Fe1 O6 Sr1 Te1 (P-31c)
functional: r2SCAN+U
first-neighbor distance r(Te–O): 1.93 angstrom
first-neighbor distance r(Fe–O): 1.95 angstrom
first-neighbor distance r(Sr–O): 2.54 angstrom

LiCuMgF6 (P42nm)
functional: DFT (r2SCAN)
first-neighbor distance r(Cu–F): 1.89 angstrom
first-neighbor distance r(Mg–F): 1.98 angstrom
first-neighbor distance r(Li–F): 2.00 angstrom

Pt2 Rh5 Ru2 (P-1)
functional: DFT (r2SCAN)
first-neighbor distance r(Rh–Rh): 2.63 angstrom
first-neighbor distance r(Ru–Rh): 2.66 angstrom
first-neighbor distance r(Rh–Pt): 2.68 angstrom

Al1 La5 Zn2 (I4/mcm)
functional: DFT (r2SCAN)
first-neighbor distance r(La–Zn): 3.15 angstrom
first-neighbor distance r(La–Al): 3.21 angstrom